Calculated properties

Q: What does r2SCAN ΔSCF give for an O atom (neighbours Ga at 1.87 Å (which has 5 O), Ga at 1.88 Å (3 O), In at 2.08 Å (5 O); 2.57 Å from the defect) at an O vacancy (charge 0; the missing O was bonded to 1 In and 2 Ga; nearest metals Ga at 1.6 Å, Ga at 1.6 Å, In at 2.9 Å, Ga at 3.1 Å and Zn at 3.1 Å) in amorphous oxide with a metal composition of In:Ga:Zn = 1:2:1 (remark: not checked against measurements; a learned potential made the glass)?
A: The core-level O 1s binding-energy shift (relative to its element's mean in the defect-free film) is -0.07 eV.

Q: What does PBEsol on HSE06 geometries give for the Si_{Hf}–N_{i} center in monoclinic hafnium dioxide (charge +2, spin 1/2, about C1 symmetry, nucleus: Hf with 7 O at 2.01 to 2.31 Å, 3.18 Å from the atom with the most spin) (remark: the isotropic part lacks core polarization)?
A: The isotropic ¹⁷⁷Hf hyperfine coupling a is 25.2 MHz and the axial ¹⁷⁷Hf hyperfine coupling b (A∥ = a + 2b) is 3.34 MHz.

Task: estimate the HSEsol result for the Ga_{Si}–P_{Si} center in alpha-quartz silicon dioxide (space group P3221) (most stable configuration of each charge state) (remark: not checked against measurements).
Answer: relaxation volume (charge 0) 0.2 Å³, slope of the formation energy with tensile biaxial strain in the (001) plane (charge 0) -4 meV/%, slope of the formation energy with tensile strain under uniaxial stress along [100] (charge 0, minimum over orientations) -23 meV/% and slope of the formation energy with tensile strain under uniaxial stress along [100] (charge 0, maximum over orientations) 25 meV/%

Q: What does r²SCAN give for Pd-segregated Cu(001)/TiN(001) coincidence interface (one impurity atom per 0.83 nm², near-coincidence match of 13:9 surface cells, in-plane rotation 33.7°, misfit accommodated by straining TiN 1.5% and 1.5%) (remark: not checked against measurements; an idealized interface, with no sites tried inside the TiN)?
A: The free-surface segregation energy from a substitutional site in bulk Cu (negative if bound) (solute on the TiN fracture surface) is 1.82 eV.

Task: estimate the r2SCAN+rVV10 result for layered hexagonal (held flat) ZnS with Cd on 50% of the cation sites (stress-free, one quasi-random Zn24Cd24S48 cell) (remark: not checked against measurements).
Answer: energy relative to the wurtzite phase 254.9 meV per formula unit

Task: estimate the r²SCAN result for germanium (space group P63/mmc) (hexagonal-diamond structure, in tension along [0001], other stresses relaxed).
Answer: true tensile stress (at 1% tensile strain) 1.70 GPa, true tensile stress (at 2.5% tensile strain) 4.00 GPa, true tensile stress (at 5% tensile strain) 7.37 GPa, true tensile stress (at 7.5% tensile strain) 10.2 GPa, true tensile stress (at 10% tensile strain) 12.3 GPa and true tensile stress (at 12.5% tensile strain) 13.8 GPa

Task: estimate the PBEsol result for ZrO2 (Pca2₁) (epitaxially strained to the (101) plane of the polar phase at -3% biaxial strain, in its own lowest-energy orientation) (remark: not checked against measurements).
Answer: shortest edge of the pseudocubic cell 4.899 Å, middle edge of the pseudocubic cell 5.064 Å and longest edge of the pseudocubic cell 5.259 Å

Q: What does r2SCAN ΔSCF on r2SCAN+rVV10 geometries give for a C atom (bonded to O and Cr; one of 3 alike) of intact adsorbed Cr(CO)6 on bare Mo(110) slab (surface concentration Γ = 0.89 nm⁻²) (remark: its lab check passed, but had no case like this)?
A: The core-level C 1s binding energy (from the Fermi level, calibrated to one measured line) is 286.11 eV.

Task: estimate the TASK result for (V_N + F) near the interface of GaN(0001) with overlying Al2O3 (in the GaN, 6.2 Å away from interface 2 with Al2O3, nitrogen face (000-1)) (remark: one site in one model; a metastable level in HSE06; the same calculation in HSE06 missed its lab check).
Answer: transition level above valence band of GaN (+2/+1) 2.67 eV and transition level above valence band of GaN (+1/0) 1.99 eV

Task: estimate the r²SCAN result for the 60 Ga atoms in amorphous Ga-Zn oxide (Ga:Zn = 5:1) (defect-free, quenched sample 8) (remark: not checked against measurements; a learned potential made the glass).
Answer: standard deviation over atoms of the initial-state Ga 1s shift 0.21 eV, lowest initial-state Ga 1s binding-energy shift (relative to their mean) -0.44 eV and highest initial-state Ga 1s binding-energy shift (relative to their mean) 0.39 eV

Q: What does RPBE//r2SCAN+rVV10 give for I-covered Si(100) at 8.5 I atoms/nm², starting from the clean p(2×2) buckled-dimer surface (1.18 nm² supercell) (remark: a rebuilt layer, which a real surface needn't reach; r2SCAN+rVV10 missed its lab check on level shifts)?
A: The shift of the vacuum level from the unmodified surface (against the potential deep in the slab) is 0.39 eV.

Task: estimate the r²SCAN result for an In atom (bonded to 5 O; to 4 O without the defect; 2.67 Å from the defect) at interstitial H (charge -1; as a hydroxyl; nearest metals Zn at 2.5 Å, In at 2.6 Å, In at 2.6 Å, In at 2.7 Å and In at 3.1 Å) in a-InZnO (In:Zn = 5:1) (remark: such values missed their lab check, which had only other elements; a learned potential made the glass; it may ionize in a larger cell; metals trap two of the electrons, and in HSE06 such forms are almost never as stable as charge +1; includes a lasting rearrangement of the glass).
Answer: quadrupole coupling C_Q of ¹¹⁵In -191 MHz and field-gradient asymmetry η 0.47

Q: What does DD-RSH-CAM give for the Ti_{i} defect in MgZn3Se4 (space group P-43m) (chemically ordered alloy) (remark: a lower state may be missing; less sure for a partly filled d or f shell; this method missed its lab check)?
A: The transition level above valence band (+3/+2) is 0.30 eV, the transition level below conduction band (+3/+2) is 3.07 eV, the transition level above valence band (+2/+1) is 2.36 eV and the transition level below conduction band (+2/+1) is 1.01 eV.

Q: What does r2SCAN ΔSCF on r2SCAN+rVV10 geometries give for a Sn atom (in C6H18N3Sn; bonded to 3 N, and to Ni of the surface) of reacted Sn(NMe2)4 (split into C6H18N3Sn (on Ni and Si) and C2H6N (on Si)) on pristine (010) facet of Pnma NiSi (smallest lattice constant b) (surface concentration Γ = 0.44 nm⁻²) (remark: not checked against measurements; the thin slab distorts; the surface is metastable, as it has a lower form; other products may be lower)?
A: The core-level Sn 3d5/2 binding-energy shift (relative to Sn bonded to 4 N in gaseous Sn(NMe2)4, after adding the adsorbate-free surface's work function) is -0.62 eV, the initial-state part of the Sn 3d5/2 shift (relative to Sn bonded to 4 N in gaseous Sn(NMe2)4, after adding the adsorbate-free surface's work function) is 1.68 eV and the final-state (screening) part of the Sn 3d5/2 shift (relative to Sn bonded to 4 N in gaseous Sn(NMe2)4, after adding the adsorbate-free surface's work function) is -2.30 eV.

Task: estimate the PBEsol + defect scattering theory result for one excess P atom in cobalt disilicide (space group Fm-3m) (in a Co site, the original Co pushed off it) (remark: not checked against measurements; a host atom left its site as it relaxed; probably only metastable against splitting into two defects).
Answer: residual resistivity in the dilute limit 13.7 μΩ cm per at.%

Q: What does G0W0@ωB97X-D3(BJ)//ωB97X-D3(BJ) give for gaseous Rh(hfac)(CO)2 (name: dicarbonyl(hexafluoroacetylacetonato)rhodium) (remark: not checked against measurements)?
A: The binding energy of occupied level 1 (counted from the highest, with levels of like energy grouped) is 9.0 eV, the binding energy of occupied level 2 (counted from the highest, with levels of like energy grouped) is 9.6 eV, the binding energy of occupied level 3 (counted from the highest, with levels of like energy grouped) is 10.0 eV, the binding energy of occupied level 4 (counted from the highest, with levels of like energy grouped) is 10.5 eV, the binding energy of occupied level 5 (counted from the highest, with levels of like energy grouped) is 10.8 eV and the binding energy of occupied level 6 (counted from the highest, with levels of like energy grouped) is 11.5 eV.

Q: What does r2SCAN+rVV10 give for polar orthorhombic (Pca21) ZrO2 with Se on 3.12% of the anion sites (stress-free, Zr32O62Se2 cell, uniform polarization reversal with oxygen crossing the cation planes, through Pbcm) (remark: not checked against measurements)?
A: The switching barrier is 77.9 meV per formula unit, the energy of the reversed state relative to the start, with the dopants left in place is 0.1 meV per formula unit and the spontaneous polarization (half the charge switched along c) is 55.4 μC/cm².

Task: estimate the r2SCAN+rVV10//rev-vdW-DF2 result for the reaction Cu(P(CH3)3)(Cp)* + O* → Cu(cyclo[CCHCHCHCH])(P(CH3)3)* + OH* on Cu(111) (remark: this method puts whole depositions too far uphill; an adsorbate's ring lies on the surface, and has nearly left its metal).
Answer: reaction energy (each species adsorbed separately) -0.60 eV

Task: estimate the HSE06 result for the Br_{O} defect in beta-gallia (space group C2/m) (charge +2, spin 1/2, on the O site with 3 Ga at a mean 1.91 Å, about C1 symmetry, nucleus: Ga with 5 O at 1.90 to 2.07 Å and 1 Br at 2.49 Å, 3.83 Å from the atom with the most spin) (remark: this charge is never the stable one).
Answer: quadrupole coupling eQVzz/h of ⁶⁹Ga -9.54 MHz, field-gradient asymmetry η 0.57, net spin on the atom (in its Voronoi cell) -0.001 electrons, net s spin on the atom (in its PAW sphere) -0.001 electrons and net p spin on the atom (in its PAW sphere) -0.001 electrons

Q: What does r2SCAN+rVV10 with HSE06 band edges give for the Nb_{Ge} defect in Ge4Se3S (space group P-1) (ordered alloy, Wyckoff 2i, coordinated by 1 S and 2 Se at an average distance of 2.53 Å, most favourable growth limit, chemical potentials relative to the elemental phases of -2.6 eV (Nb) and 0 eV (Ge)) (remark: not checked against measurements)?
A: The formation energy with Fermi level at valence band top (charge +2) is 1.85 eV, the formation energy with Fermi level at valence band top (charge +1) is 1.94 eV, the formation energy with Fermi level at valence band top (charge 0) is 2.49 eV, the formation energy with Fermi level at valence band top (charge -1) is 3.62 eV, the formation energy with Fermi level at valence band top (charge -2) is 4.97 eV and the formation energy with Fermi level in mid gap is 2.49 eV.

Task: estimate the rev-vdW-DF2 with spin-orbit coupling result for 2L WSSe (SeWS–SWSe, AbA BcB stacking) (P_⊥ = 1 GPa, sites bottom → top, anions uppercase) (remark: not checked against measurements).
Answer: splitting of the top two valence bands at K 96 meV and mean electrostatic potential at the upper layer's atoms minus the lower's -88.2 mV

Q: What does r2SCAN+rVV10 give for In-Y co-doped h-BN-like AlN (4.17% In, 4.17% Y of cation sites), constrained to be planar (zero pressure, one Al44In2Y2N48 SQS) (remark: not checked against measurements)?
A: The lattice constant a is 3.337 Å and the lattice constant c is 4.233 Å.

Task: estimate the RPBE//rev-vdW-DF2 result for the reaction Zr(N(CH3)2)* → Zr* + N(CH3)2* on Al-terminated D023-ZrAl3(110) (remark: this method puts whole depositions too far uphill).
Answer: reaction energy (each species adsorbed separately) 0.25 eV

Task: estimate the rev-vdW-DF2 result for Ru(EtCp)(dmpd) adsorbed on Ru(10-15) precovered with 5.9 O per nm² (1.69 nm² cell, dmpd: 2,4-dimethylpentadienyl) (remark: the layer rearranges into a higher form than its reference, and a lower one may exist; the search may have missed a lower arrangement of the layer).
Answer: shortest bond from adsorbate Ru to surface Ru 2.48 Å, shortest bond from adsorbate C to surface Ru 2.12 Å, longest C-C bond length within the adsorbate 1.54 Å, longest Ru-C bond length within the adsorbate 2.41 Å, Ru-H bond length within the adsorbate 1.91 Å and C-H bond length within the adsorbate 1.15 Å

Task: estimate the r²SCAN result for the C_{O} defect in rutile stannic oxide (space group P42/mnm) (spin moment 0 μB at q = +4, 1 μB at q = +3, metastable structure at q = +4 and +3) (remark: it has rearranged away from the named sites; one charge is never the lowest (negative U); the same atoms are lower as another defect; from an extrapolated curve; such values missed their lab check).
Answer: relaxation energy (charge +3, from the geometry of charge +4) 1.24 eV and Huang Rhys factor (charge +3, from the geometry of charge +4) 36

Task: estimate the r2SCAN with half a core hole result for an O atom (neighbours Ga at 1.90 Å (which has 4 O), Zn at 1.94 Å (4 O), Ga at 2.06 Å (5 O), In at 2.41 Å (5 O)) in amorphous oxide with a metal composition of In:Ga:Zn = 1:1:2 (defect-free quenched configuration #8, spectral broadening 1 eV, measured ZnO peak used as the energy calibration standard) (remark: such values missed their lab check; a learned potential made the glass).
Answer: onset of the O K-edge absorption (where the cross-section reaches 0.25 Mb) 532.35 eV, centroid of the O K-edge absorption (over 528 to 548 eV) 538.74 eV, peak energy of the O K-edge absorption (1st of 3 peaks) 535.7 eV, peak energy of the O K-edge absorption (2nd of 3 peaks) 537.7 eV and peak energy of the O K-edge absorption (3rd of 3 peaks) 544.9 eV

Q: What does RPBE//r2SCAN+rVV10 give for the reaction In(CH3)3(g) + NH2* → NH(In(CH3)2)* + CH4(g) (exchange with a surface group; the two bonds swap partners) at a surface Al atom on otherwise H-covered AlN(0001) (H on three top atoms in four, a neighbouring Al bears H, 1.00 nm² cell) (remark: not checked against measurements; other bonds change too; the surface rearranged as it relaxed)?
A: The reaction energy (from the separated reactants to the separated products) is -1.29 eV, the reaction energy (from the separated reactants to the adsorbed products, before desorption) is -1.19 eV and the desorption energy of the gaseous product is -0.10 eV.

Task: estimate the ωB97X-D3(BJ) result for an intermediate of the gas-phase oxidative addition Ru(dmbd)(CO)2 + PH3 → RuH(dmbd)(PH2)(CO)2 (singlet, with both the old and the new bonds; dmbd: 2,3-dimethylbutadiene).
Answer: P-H distance (bond that the reaction breaks) 1.57 Å, P-H Mayer bond order (bond that the reaction breaks) 0.60, Ru-P distance (bond that the reaction forms) 2.52 Å, Ru-P Mayer bond order (bond that the reaction forms) 0.53, Ru-H distance (bond that the reaction forms) 1.75 Å and Ru-H Mayer bond order (bond that the reaction forms) 0.33

Task: estimate the PBEsol result for Mg diffusion along the Σ11 (113)[1-10] symmetric tilt grain boundary in fcc Al (remark: the same calculation in r2SCAN missed its lab check).
Answer: energy of the substitutional Mg above the most stable state of Mg there 0.00 eV and energy of the pair of substitutional Mg and a vacancy on Al sites above the most stable state of Mg there 0.52 eV

Task: estimate the B3LYP-D4/C-PCM result for the intermediate in the aqueous cleavage of the Ga-O bond of GaCl2(H2O)-OGa(OH)2(H2O) (a cluster model of Ga2O3) by H2O2 (keeping its O-O bond) (3 further explicit waters, etchant at 1 mol/L, a path on which the metal first binds the new group; at this point: with the bond whole and a new group other than water on the metal).
Answer: Ga-O distance (bond to the leaving group) 1.887 Å

Q: What does r2SCAN+rVV10 give for an AbC CaB-derived SnSSe/HfSe2 bilayer with the upper SnSSe layer translated by 7/12 of the long diagonal, Se-Sn-S from the bottom (sites lettered from the bottom, anions upper-case, strained to a shared lattice, AbC AbC at 1/3) (remark: not checked against measurements)?
A: The energy relative to AbC AbC stacking is 17.72 meV per unit cell, the interlayer spacing between the facing atomic planes is 3.269 Å and the electrostatic potential step (vacuum above minus below) is -342.4 mV.

Q: What does HSE06 on r2SCAN geometries give for an In atom (bonded to 5 O at 2.07 to 2.28 Å) in amorphous oxide with a metal composition of In:Ga:Zn = 5:1:6 (no defects, quench #6) (remark: such values missed their lab check, which had only other elements; a learned potential made the glass)?
A: The quadrupole coupling C_Q of ¹¹⁵In is 301 MHz.